| Crystal | Space group | Functional | Remark | Total energy with respect to the Pmmm-ordered phase [meV/atom] |
|---|---|---|---|---|
| Pb4SSeTe2 | No. 5 | DFT (r2SCAN) | doubtful: the cells may differ in a second way, such as a distortion that only some of them made, so their differences needn't come from the stated change | -26.83 |
| VPdPt | No. 42 | mBEEF | doubtful: it includes the strain energy of another functional's geometry | -7.776 |
| VZnHgGa | No. 38 | vdW-DF-cx | doubtful: it includes the strain energy of another functional's geometry | 2.544 |
| TaNi3AlGa | No. 25 | SG4 | doubtful: it includes the strain energy of another functional's geometry | 1.019 |